Simulation summary

bct C in I4/mmm | DFT (PBE) | lowest Γ-point phonon frequency excluding acoustic modes (imaginary reported as negative) 758.8 cm⁻¹
NiPdW2 in Pmmm | SevenNet-l3i5 (machine-learned potential) | lowest Γ-point phonon frequency excluding acoustic modes (imaginary reported as negative) 43.06 cm⁻¹